Compound  Case  Method  Remark  Result
a free-standing (0001) film of 7 cation layers cut from wurtzite (P63mc) AlN  2×2 cell, with 3 × (OH⁻ added on the positive face and H⁺ added on the negative face), doped with 1 Sc for Al per 33 Å² cell, dopants in the outermost cation layer at the polarization's negative face  r2SCAN+rVV10  not checked against measurements  dopant-induced mean bond-vector change of cation layer 1 (layers counted from the polarization's positive face) 0.00 Å; dopant-induced mean bond-vector change of cation layer 2 (layers counted from the polarization's positive face) 0.00 Å; dopant-induced mean bond-vector change of cation layer 3 (layers counted from the polarization's positive face) 0.00 Å; dopant-induced mean bond-vector change of cation layer 4 (layers counted from the polarization's positive face) 0.00 Å; dopant-induced mean bond-vector change of cation layer 5 (layers counted from the polarization's positive face) 0.02 Å; dopant-induced mean bond-vector change of cation layer 6 (layers counted from the polarization's positive face) 0.04 Å
slab model of the tetragonal ZrO2 (101) surface (P42/nmc, free-standing, 6 cation layers)  hkl for a 3.6 × 3.6 × 5.2 Å cell, adsorbate-free, 2 Zr → In substitution + 1 O vacancy per 45 Å² cell, In in cation layer 2 (surface = 1)  r2SCAN+rVV10  not checked against measurements  average bond-vector distortion on doping, cation layer 1 counted from the dopant side 0.52 Å; average bond-vector distortion on doping, cation layer 2 counted from the dopant side 0.33 Å; average bond-vector distortion on doping, cation layer 3 counted from the dopant side 0.10 Å; average bond-vector distortion on doping, cation layer 4 counted from the dopant side 0.03 Å; average bond-vector distortion on doping, cation layer 5 counted from the dopant side 0.02 Å; average bond-vector distortion on doping, cation layer 6 counted from the dopant side 0.06 Å
a free-standing (101) film of 6 cation layers cut from tetragonal (P42/nmc) HfO2  indexed on a 3.6 × 3.6 × 5.2 Å cell, bare, doped with 1 La for Hf and 1 F for O per 45 Å² cell, dopants in the middle layers  r2SCAN+rVV10  not checked against measurements; the doped film is only metastable  dopant-induced mean bond-vector change of cation layer 1 (counted from each surface and averaged over both faces) 0.20 Å; dopant-induced mean bond-vector change of cation layer 2 (counted from each surface and averaged over both faces) 0.20 Å; dopant-induced mean bond-vector change of cation layer 3 (counted from each surface and averaged over both faces) 0.21 Å
m-Hf0.5Zr0.5O2 (-111) slab in vacuum (P21/c, 6 cation layers)  Hf and Zr on alternating cation planes, unpassivated surfaces, 1 Ba_Hf and 1 V_O per 44 Å² supercell, dopants in the first (outermost) cation layer  r2SCAN+rVV10  not checked against measurements  average bond-vector distortion on doping, cation layer 1 counted from the dopant side 0.55 Å; average bond-vector distortion on doping, cation layer 2 counted from the dopant side 0.08 Å; average bond-vector distortion on doping, cation layer 3 counted from the dopant side 0.02 Å; average bond-vector distortion on doping, cation layer 4 counted from the dopant side 0.01 Å; average bond-vector distortion on doping, cation layer 5 counted from the dopant side 0.00 Å; average bond-vector distortion on doping, cation layer 6 counted from the dopant side 0.00 Å
free-standing (100) slab of polar orthorhombic (Pca21) Hf0.5Zr0.5O2 with 6 cation layers  polarization along c, Hf and Zr in alternating planes, 1×2 cell, clean surfaces, 2 Dy substituting for Hf and 1 O vacancy per 51 Å² cell, dopants in the central layers  r2SCAN+rVV10  not checked against measurements; the doped film is only metastable  mean change on doping in the bond vectors of cation layer 1, counted from the face with the higher vacuum level before doping 0.36 Å; mean change on doping in the bond vectors of cation layer 2, counted from the face with the higher vacuum level before doping 0.42 Å; mean change on doping in the bond vectors of cation layer 3, counted from the face with the higher vacuum level before doping 0.37 Å; mean change on doping in the bond vectors of cation layer 4, counted from the face with the higher vacuum level before doping 0.12 Å; mean change on doping in the bond vectors of cation layer 5, counted from the face with the higher vacuum level before doping 0.03 Å; mean change on doping in the bond vectors of cation layer 6, counted from the face with the higher vacuum level before doping 0.01 Å
m-ZrO2 (111) slab in vacuum (P21/c, 6 cation layers)  no adsorbates, 1 Ti_Zr per 49 Å² supercell, dopants in the second cation plane  r2SCAN+rVV10  not checked against measurements  average bond-vector distortion on doping, cation layer 1 counted from the dopant side 0.07 Å; average bond-vector distortion on doping, cation layer 2 counted from the dopant side 0.10 Å; average bond-vector distortion on doping, cation layer 3 counted from the dopant side 0.04 Å; average bond-vector distortion on doping, cation layer 4 counted from the dopant side 0.02 Å; average bond-vector distortion on doping, cation layer 5 counted from the dopant side 0.01 Å; average bond-vector distortion on doping, cation layer 6 counted from the dopant side 0.00 Å
m-Hf0.5Zr0.5O2 (111) slab in vacuum (P21/c, 6 cation layers)  Hf and Zr in alternate planes, bare, doped with 1 La for Hf and 1 interstitial H per 49 Å² cell, dopants in the second cation layer  r2SCAN+rVV10  not checked against measurements  average bond-vector distortion on doping, cation layer 1 counted from the dopant side 0.41 Å; average bond-vector distortion on doping, cation layer 2 counted from the dopant side 0.35 Å; average bond-vector distortion on doping, cation layer 3 counted from the dopant side 0.08 Å; average bond-vector distortion on doping, cation layer 4 counted from the dopant side 0.03 Å; average bond-vector distortion on doping, cation layer 5 counted from the dopant side 0.01 Å; average bond-vector distortion on doping, cation layer 6 counted from the dopant side 0.00 Å
a free-standing (101) film of 6 cation layers cut from anatase (I41/amd) TiO2  2×1 cell, bare, doped with 2 Y for Ti and 1 O vacancy per 39 Å² cell, dopants in the middle layers  r2SCAN+rVV10  not checked against measurements  dopant-induced mean bond-vector change of cation layer 1 (counted from each surface and averaged over both faces) 0.05 Å; dopant-induced mean bond-vector change of cation layer 2 (counted from each surface and averaged over both faces) 0.19 Å; dopant-induced mean bond-vector change of cation layer 3 (counted from each surface and averaged over both faces) 0.52 Å
free-standing (001) slab of polar orthorhombic (Pca21) Hf0.5Zr0.5O2 with 6 cation layers  polar axis ∥ c, Hf–Zr alternating planes, 1×2 cell, 2(OH⁻ on +P face + H⁺ on −P face), 2 Sc on Hf and 1 V_O per 53 Å² cell, dopants at the −P surface, in its outermost cation layer  r2SCAN+rVV10  not checked against measurements  dopant-induced mean bond-vector change of cation layer 1 (layers counted from the polarization's positive face) 0.01 Å; dopant-induced mean bond-vector change of cation layer 2 (layers counted from the polarization's positive face) 0.01 Å; dopant-induced mean bond-vector change of cation layer 3 (layers counted from the polarization's positive face) 0.02 Å; dopant-induced mean bond-vector change of cation layer 4 (layers counted from the polarization's positive face) 0.06 Å; dopant-induced mean bond-vector change of cation layer 5 (layers counted from the polarization's positive face) 0.19 Å; dopant-induced mean bond-vector change of cation layer 6 (layers counted from the polarization's positive face) 0.40 Å
a free-standing (100) film of 6 cation layers cut from polar orthorhombic (Pca21) ZrO2  polar axis c, 1×2 cell, bare, doped with 1 Mg for Zr and 1 O vacancy per 51 Å² cell, dopants in the middle layers  r2SCAN+rVV10  not checked against measurements; the doped film is only metastable  dopant-induced mean bond-vector change of cation layer 1 (counted from each surface and averaged over both faces) 0.17 Å; dopant-induced mean bond-vector change of cation layer 2 (counted from each surface and averaged over both faces) 0.22 Å; dopant-induced mean bond-vector change of cation layer 3 (counted from each surface and averaged over both faces) 0.21 Å
unsupported MgO(100) film (NaCl structure, Fm-3m, 7 cation layers)  bare 3×3 supercell of 79 Å² with 1 Sr substituting for Mg, dopants at mid-film  r2SCAN+rVV10  not checked against measurements  dopant-induced mean bond-vector change of cation layer 1 (counted from each surface and averaged over both faces) 0.01 Å; dopant-induced mean bond-vector change of cation layer 2 (counted from each surface and averaged over both faces) 0.02 Å; dopant-induced mean bond-vector change of cation layer 3 (counted from each surface and averaged over both faces) 0.05 Å; dopant-induced mean bond-vector change of cation layer 4 (counted from each surface and averaged over both faces) 0.09 Å
free-standing (100) slab of polar orthorhombic (Pca21) ZrO2 with 6 cation layers  c-axis polarization, clean 1×2 cell, 2 substitutional Nd on Zr and 1 O vacancy per 51 Å² cell, dopants at mid-thickness  r2SCAN+rVV10  not checked against measurements; the doped film is only metastable  dopant-induced mean bond-vector change of cation layer 1 (counted from each surface and averaged over both faces) 0.12 Å; dopant-induced mean bond-vector change of cation layer 2 (counted from each surface and averaged over both faces) 0.29 Å; dopant-induced mean bond-vector change of cation layer 3 (counted from each surface and averaged over both faces) 0.34 Å
m-ZrO2 (-111) slab in vacuum (P21/c, 6 cation layers)  bare, 1 Ge replacing Zr per 44 Å² cell, dopants in the middle layers of the film  r2SCAN+rVV10  not checked against measurements  dopant-induced mean bond-vector change of cation layer 1 (counted from each surface and averaged over both faces) 0.06 Å; dopant-induced mean bond-vector change of cation layer 2 (counted from each surface and averaged over both faces) 0.08 Å; dopant-induced mean bond-vector change of cation layer 3 (counted from each surface and averaged over both faces) 0.18 Å
a free-standing (111) film of 6 cation layers cut from cubic (fluorite, Fm-3m) CeO2  1×2 cell, bare, doped with 2 La for Ce and 1 O vacancy per 102 Å² cell, dopants in the outermost cation layer  r2SCAN+rVV10  not checked against measurements  average bond-vector distortion on doping, cation layer 1 counted from the dopant side 0.30 Å; average bond-vector distortion on doping, cation layer 2 counted from the dopant side 0.13 Å; average bond-vector distortion on doping, cation layer 3 counted from the dopant side 0.02 Å; average bond-vector distortion on doping, cation layer 4 counted from the dopant side 0.01 Å; average bond-vector distortion on doping, cation layer 5 counted from the dopant side 0.00 Å; average bond-vector distortion on doping, cation layer 6 counted from the dopant side 0.00 Å
free-standing (001) slab of polar orthorhombic (Pca21) ZrO2 with 6 cation layers  polar axis c, 1×2 cell, with 2 × (OH⁻ added on the positive face and H⁺ added on the negative face), doped with 1 Al for Zr and 1 interstitial H per 53 Å² cell, dopants in the middle layers  r2SCAN+rVV10  not checked against measurements  dopant-induced mean bond-vector change of cation layer 1 (layers counted from the polarization's positive face) 0.05 Å; dopant-induced mean bond-vector change of cation layer 2 (layers counted from the polarization's positive face) 0.12 Å; dopant-induced mean bond-vector change of cation layer 3 (layers counted from the polarization's positive face) 0.25 Å; dopant-induced mean bond-vector change of cation layer 4 (layers counted from the polarization's positive face) 0.05 Å; dopant-induced mean bond-vector change of cation layer 5 (layers counted from the polarization's positive face) 0.03 Å; dopant-induced mean bond-vector change of cation layer 6 (layers counted from the polarization's positive face) 0.01 Å
6-cation-layer rutile (P42/mnm) TiO2(110) slab in vacuum  2×1 cell, bare, doped with 2 N for O and 1 O vacancy per 38 Å² cell, dopants in the middle layers  r2SCAN+rVV10  not checked against measurements  dopant-induced mean bond-vector change of cation layer 1 (counted from each surface and averaged over both faces) 0.03 Å; dopant-induced mean bond-vector change of cation layer 2 (counted from each surface and averaged over both faces) 0.05 Å; dopant-induced mean bond-vector change of cation layer 3 (counted from each surface and averaged over both faces) 0.29 Å
6-cation-layer rutile (P42/mnm) SnO2(110) slab in vacuum  2 × 1 lateral supercell, no passivation, Ga_Sn ×2 and V_O ×1 per 43 Å² cell, dopants in the outermost cation plane  r2SCAN+rVV10  not checked against measurements  average bond-vector distortion on doping, cation layer 1 counted from the dopant side 0.52 Å; average bond-vector distortion on doping, cation layer 2 counted from the dopant side 0.03 Å; average bond-vector distortion on doping, cation layer 3 counted from the dopant side 0.01 Å; average bond-vector distortion on doping, cation layer 4 counted from the dopant side 0.01 Å; average bond-vector distortion on doping, cation layer 5 counted from the dopant side 0.00 Å; average bond-vector distortion on doping, cation layer 6 counted from the dopant side 0.00 Å
a free-standing (0001) film of 7 cation layers cut from wurtzite (P63mc) GaN  2×2 cell, with 3 × (OH⁻ added on the positive face and H⁺ added on the negative face), doped with 1 Y for Ga per 35 Å² cell, dopants in the outermost cation layer at the polarization's positive face  r2SCAN+rVV10  not checked against measurements  dopant-induced mean bond-vector change of cation layer 1 (layers counted from the polarization's positive face) 0.61 Å; dopant-induced mean bond-vector change of cation layer 2 (layers counted from the polarization's positive face) 0.12 Å; dopant-induced mean bond-vector change of cation layer 3 (layers counted from the polarization's positive face) 0.04 Å; dopant-induced mean bond-vector change of cation layer 4 (layers counted from the polarization's positive face) 0.01 Å; dopant-induced mean bond-vector change of cation layer 5 (layers counted from the polarization's positive face) 0.00 Å; dopant-induced mean bond-vector change of cation layer 6 (layers counted from the polarization's positive face) 0.00 Å
a free-standing (111) film of 6 cation layers cut from polar orthorhombic (Pca21) ZrO2  polar axis c, with 1 × (OH⁻ added on the positive face and H⁺ added on the negative face), doped with 2 La for Zr and 1 O vacancy per 46 Å² cell, dopants in the outermost cation layer at the polarization's negative face  r2SCAN+rVV10  not checked against measurements; includes a lasting rearrangement of the host  dopant-induced mean bond-vector change of cation layer 1 (layers counted from the polarization's positive face) 0.01 Å; dopant-induced mean bond-vector change of cation layer 2 (layers counted from the polarization's positive face) 0.01 Å; dopant-induced mean bond-vector change of cation layer 3 (layers counted from the polarization's positive face) 0.02 Å; dopant-induced mean bond-vector change of cation layer 4 (layers counted from the polarization's positive face) 0.12 Å; dopant-induced mean bond-vector change of cation layer 5 (layers counted from the polarization's positive face) 0.61 Å; dopant-induced mean bond-vector change of cation layer 6 (layers counted from the polarization's positive face) 0.78 Å
slab model of the tetragonal Hf0.5Zr0.5O2 (101) surface (P42/nmc, free-standing, 6 cation layers)  3.6 × 3.6 × 5.2 Å indexing cell, Hf,Zr alternating planes, bare, 2 Lu_Hf with 1 V_O per 45 Å² cell, dopants in the sub-surface cation layer  r2SCAN+rVV10  not checked against measurements  average bond-vector distortion on doping, cation layer 1 counted from the dopant side 0.52 Å; average bond-vector distortion on doping, cation layer 2 counted from the dopant side 0.29 Å; average bond-vector distortion on doping, cation layer 3 counted from the dopant side 0.09 Å; average bond-vector distortion on doping, cation layer 4 counted from the dopant side 0.04 Å; average bond-vector distortion on doping, cation layer 5 counted from the dopant side 0.02 Å; average bond-vector distortion on doping, cation layer 6 counted from the dopant side 0.01 Å
free-standing (100) slab of polar orthorhombic (Pca21) ZrO2 with 6 cation layers  c-polar, clean 1×2 slab cell, 1 Si substituting Zr per 51 Å² cell, dopants mid-film  r2SCAN+rVV10  not checked against measurements; includes the doped film's leaving its phase  dopant-induced mean bond-vector change of cation layer 1 (counted from each surface and averaged over both faces) 0.22 Å; dopant-induced mean bond-vector change of cation layer 2 (counted from each surface and averaged over both faces) 0.38 Å; dopant-induced mean bond-vector change of cation layer 3 (counted from each surface and averaged over both faces) 0.43 Å
6-cation-layer rutile (P42/mnm) TiO2(110) slab in vacuum  bare 2×1 supercell of 38 Å² with 1 Sr substituting for Ti and 1 O vacancy, dopants in cation layer 2 from the surface  r2SCAN+rVV10  not checked against measurements  average bond-vector distortion on doping, cation layer 1 counted from the dopant side 0.16 Å; average bond-vector distortion on doping, cation layer 2 counted from the dopant side 1.05 Å; average bond-vector distortion on doping, cation layer 3 counted from the dopant side 0.22 Å; average bond-vector distortion on doping, cation layer 4 counted from the dopant side 0.10 Å; average bond-vector distortion on doping, cation layer 5 counted from the dopant side 0.03 Å; average bond-vector distortion on doping, cation layer 6 counted from the dopant side 0.01 Å
free-standing (001) slab of polar orthorhombic (Pca21) HfO2 with 6 cation layers  polar c axis, 1 × 2 in-plane cell, 2 OH⁻/H⁺ pairs (OH⁻ added to the positive face, H⁺ to the negative face), 1 substitutional Y_Hf and 1 interstitial H per 52 Å² cell, dopants at the negative face in its outermost cation layer  r2SCAN+rVV10  not checked against measurements  dopant-induced mean bond-vector change of cation layer 1 (layers counted from the polarization's positive face) 0.00 Å; dopant-induced mean bond-vector change of cation layer 2 (layers counted from the polarization's positive face) 0.00 Å; dopant-induced mean bond-vector change of cation layer 3 (layers counted from the polarization's positive face) 0.02 Å; dopant-induced mean bond-vector change of cation layer 4 (layers counted from the polarization's positive face) 0.04 Å; dopant-induced mean bond-vector change of cation layer 5 (layers counted from the polarization's positive face) 0.16 Å; dopant-induced mean bond-vector change of cation layer 6 (layers counted from the polarization's positive face) 0.25 Å
free-standing (001) slab of polar orthorhombic (Pca21) Hf0.5Zr0.5O2 with 6 cation layers  c polar axis, Hf and Zr ordered in alternate planes, 1×2 lateral cell, 2 pairs of OH⁻ (positive face) and H⁺ (negative face), 2 In at Hf sites plus 1 O vacancy per 53 Å² cell, dopants in the surface cation layer of the positive face  r2SCAN+rVV10  not checked against measurements; includes a lasting rearrangement of the host  dopant-induced mean bond-vector change of cation layer 1 (layers counted from the polarization's positive face) 0.49 Å; dopant-induced mean bond-vector change of cation layer 2 (layers counted from the polarization's positive face) 0.12 Å; dopant-induced mean bond-vector change of cation layer 3 (layers counted from the polarization's positive face) 0.05 Å; dopant-induced mean bond-vector change of cation layer 4 (layers counted from the polarization's positive face) 0.02 Å; dopant-induced mean bond-vector change of cation layer 5 (layers counted from the polarization's positive face) 0.01 Å; dopant-induced mean bond-vector change of cation layer 6 (layers counted from the polarization's positive face) 0.00 Å
slab model of the tetragonal HfO2 (101) surface (P42/nmc, free-standing, 6 cation layers)  Miller indices referred to the 3.6 × 3.6 × 5.2 Å cell, unpassivated, 1 Al_Hf + 1 H_i per 45 Å² surface cell, dopants in the outermost cation layer  r2SCAN+rVV10  not checked against measurements; includes the doped film's leaving its phase  average bond-vector distortion on doping, cation layer 1 counted from the dopant side 0.64 Å; average bond-vector distortion on doping, cation layer 2 counted from the dopant side 0.52 Å; average bond-vector distortion on doping, cation layer 3 counted from the dopant side 0.47 Å; average bond-vector distortion on doping, cation layer 4 counted from the dopant side 0.48 Å; average bond-vector distortion on doping, cation layer 5 counted from the dopant side 0.49 Å; average bond-vector distortion on doping, cation layer 6 counted from the dopant side 0.50 Å
a free-standing (-111) film of 6 cation layers cut from monoclinic (P21/c) ZrO2  bare, doped with 1 Ca for Zr and 1 O vacancy per 44 Å² cell, dopants in the middle layers  r2SCAN+rVV10  not checked against measurements  dopant-induced mean bond-vector change of cation layer 1 (counted from each surface and averaged over both faces) 0.07 Å; dopant-induced mean bond-vector change of cation layer 2 (counted from each surface and averaged over both faces) 0.10 Å; dopant-induced mean bond-vector change of cation layer 3 (counted from each surface and averaged over both faces) 0.28 Å